First-principles data

PBEsol (partly with r2SCAN force constants) + T-matrix and Boltzmann transport run on indium gallium zinc oxide [R3m], Si_In, ordered cell, defect charge +1, defect density 1e20 cm⁻³, relaxation time approximation at 300 K, scattering by free carriers not included (remark: the same calculation in r2SCAN missed its lab check on dopants that give free carriers; the defect's scattering is probably a little low; the real, disordered material conducts heat much less well) finished: frequency up to which the spectral thermal conductivity integrates to 50% of κ_lat = 1.5 THz, MFP at the 50% point of the phonon thermal conductivity accumulation function = 220 nm
PBEsol (partly with r2SCAN force constants) + T-matrix and Boltzmann transport run on bixbyite indium oxide, substitutional erbium on the indium site, In site symmetry C2, defect charge 0, N_def = 1e20 cm^-3, temperature 300 K, relaxation-time approx. (remark: the same calculation in r2SCAN missed its lab check) finished: frequency up to which the spectral thermal conductivity integrates to 50% of κ_lat = 1.5 THz, MFP at the 50% point of the phonon thermal conductivity accumulation function = 120 nm
PBEsol (partly with r2SCAN force constants) + T-matrix and Boltzmann transport run on monoclinic hafnium oxide, Zr_Hf, charge state 0, defect concentration 1×10²⁰ cm⁻³, T = 300 K, within the RTA (remark: the same calculation in r2SCAN missed its lab check; the host's anharmonic force constants fit less well than usual) finished: frequency up to which the spectral thermal conductivity integrates to 50% of κ_lat = 2.3 THz, MFP at the 50% point of the phonon thermal conductivity accumulation function = 43 nm
PBEsol (partly with r2SCAN force constants) + T-matrix and Boltzmann transport run on diamond cubic Si [Fd-3m], Er on Si's site, charge -1, Er relaxed off the site, no free-carrier scattering, 1e20 defects/cm³, 300 K, relaxation-time approximation (remark: the same calculation in r2SCAN missed its lab check on dopants that give free carriers; from a small supercell, whose images affect the defect strongly; rough, as it relaxed to another structure than r2SCAN's; that move may be an artifact of one k-point; rough, as its distortion may be an artifact of one k-point) finished: frequency up to which the spectral thermal conductivity integrates to 50% of κ_lat = 2.3 THz, MFP at the 50% point of the phonon thermal conductivity accumulation function = 44 nm
HSE06 (partly with r2SCAN force constants) + Boltzmann transport (3- and 4-phonon and isotope scattering) run on hexagonal gallium nitride, relaxation time approximation (RTA), T = 300 K finished: frequency up to which the spectral thermal conductivity integrates to 10% of κ_lat = 1.0 THz, frequency up to which the spectral thermal conductivity integrates to 50% of κ_lat = 3.3 THz, frequency up to which the spectral thermal conductivity integrates to 90% of κ_lat = 6.6 THz
HSE06 (partly with r2SCAN force constants) + T-matrix and Boltzmann transport run on magnesium oxide [Fm-3m], Al_i, charge state +3, free-carrier scattering neglected, defect concentration 1 × 10²⁰ cm⁻³, T = 300 K, RTA (remark: the same calculation in r2SCAN missed its lab check on dopants that give free carriers; the defect's scattering is probably a little low) finished: frequency up to which the spectral thermal conductivity integrates to 50% of κ_lat = 5.7 THz, MFP at the 50% point of the phonon thermal conductivity accumulation function = 23 nm
PBEsol (partly with r2SCAN force constants) + T-matrix and Boltzmann transport run on 4H-silicon carbide [P6_3mc], Pb_C, 4H polytype, hexagonal C site, neutral charge state, defect concentration 1 × 10²⁰ cm⁻³, T = 300 K, within the RTA (remark: the same calculation in r2SCAN missed its lab check; from a small supercell, whose images affect the defect strongly) finished: frequency up to which the spectral thermal conductivity integrates to 50% of κ_lat = 5.6 THz, MFP at the 50% point of the phonon thermal conductivity accumulation function = 110 nm
r2SCAN + T-matrix and Boltzmann transport run on wurtzite AlN [P63mc], Mn on Al's site, neutral, 4 unpaired electrons, 1e20 defects/cm³, 300 K, relaxation-time approximation (remark: this method missed its lab check; leaves out scattering by the defect's spin or reorientation) finished: frequency up to which the spectral thermal conductivity integrates to 50% of κ_lat = 3.3 THz, MFP at the 50% point of the phonon thermal conductivity accumulation function = 320 nm
r2SCAN + T-matrix and Boltzmann transport run on wurtzite beryllium oxide, C_Be, 1E20 defects/cm3 of charge -4, C shifted off its lattice site (interstitial-like, adjacent vacancy), no phonon scattering by carriers, single-mode RTA, 300 K (remark: this method missed its lab check on dopants that give free carriers; the defect's scattering is probably a little low) finished: frequency up to which the spectral thermal conductivity integrates to 50% of κ_lat = 7.0 THz, MFP at the 50% point of the phonon thermal conductivity accumulation function = 29 nm
HSE06 (partly with r2SCAN force constants) + T-matrix and Boltzmann transport run on diamond (carbon), H_i, charge state -1, free-carrier scattering neglected, defect concentration 1 × 10²⁰ cm⁻³, T = 300 K, RTA (remark: the same calculation in r2SCAN missed its lab check on dopants that give free carriers; from a small supercell, whose images affect the defect strongly) finished: frequency up to which the spectral thermal conductivity integrates to 50% of κ_lat = 7.4 THz, MFP at the 50% point of the phonon thermal conductivity accumulation function = 1100 nm
PBEsol (partly with r2SCAN force constants) + T-matrix and Boltzmann transport run on zinc-blende boron arsenide, S_As, charge state +1, free-carrier scattering neglected, defect concentration 1 × 10²⁰ cm⁻³, T = 300 K, RTA (remark: the same calculation in r2SCAN missed its lab check on dopants that give free carriers) finished: frequency up to which the spectral thermal conductivity integrates to 50% of κ_lat = 3.7 THz, MFP at the 50% point of the phonon thermal conductivity accumulation function = 380 nm
r2SCAN + T-matrix and Boltzmann transport run on α-Al2O3 [R-3c], vacancy on Al's site, charge -3, no free-carrier scattering, 1e20 defects/cm³, 300 K, relaxation-time approximation (remark: this method missed its lab check on dopants that give free carriers; the defect's scattering is probably a little low; the change in the bonds probably reaches beyond the atoms calculated; a lower structure may have been missed; this charge state may not be the stable one) finished: frequency up to which the spectral thermal conductivity integrates to 50% of κ_lat = 3.9 THz, MFP at the 50% point of the phonon thermal conductivity accumulation function = 63 nm
PBEsol (partly with r2SCAN force constants) + T-matrix and Boltzmann transport run on cubic indium phosphide [F-43m], O_P, charge state -1, free-carrier scattering neglected, defect concentration 1 × 10²⁰ cm⁻³, T = 300 K, RTA (remark: the same calculation in r2SCAN missed its lab check on dopants that give free carriers; the defect's scattering is probably a little low; from a small supercell, whose images affect the defect strongly) finished: frequency up to which the spectral thermal conductivity integrates to 50% of κ_lat = 1.2 THz, MFP at the 50% point of the phonon thermal conductivity accumulation function = 470 nm
HSE06 (partly with r2SCAN force constants) + T-matrix and Boltzmann transport run on zincite (zinc oxide), Bi_Zn, charge state +1, free-carrier scattering neglected, defect concentration 1 × 10²⁰ cm⁻³, T = 300 K, RTA (remark: the same calculation in r2SCAN missed its lab check on dopants that give free carriers; the defect's scattering is probably a little low) finished: frequency up to which the spectral thermal conductivity integrates to 50% of κ_lat = 2.9 THz, MFP at the 50% point of the phonon thermal conductivity accumulation function = 34 nm
PBEsol (partly with r2SCAN force constants) + T-matrix and Boltzmann transport run on c-boron nitride, Ru_B, charge state +1, free-carrier scattering neglected, defect concentration 1 × 10²⁰ cm⁻³, T = 300 K, RTA (remark: the same calculation in r2SCAN missed its lab check on dopants that give free carriers; the defect's scattering is probably a little low; from a small supercell, whose images affect the defect strongly) finished: frequency up to which the spectral thermal conductivity integrates to 50% of κ_lat = 12 THz, MFP at the 50% point of the phonon thermal conductivity accumulation function = 110 nm
r2SCAN + T-matrix and Boltzmann transport run on zinc-blende GeSi, Ca_Ge, 1×10²⁰ cm⁻³ of off-center calcium in the -2 charge state, ordered host model, no scattering by free electrons or holes, within the RTA at 300 K (remark: this method missed its lab check on dopants that give free carriers; the real, disordered material conducts heat much less well; rough, as an atom is too loosely held to be harmonic) finished: frequency up to which the spectral thermal conductivity integrates to 50% of κ_lat = 1.1 THz, MFP at the 50% point of the phonon thermal conductivity accumulation function = 910 nm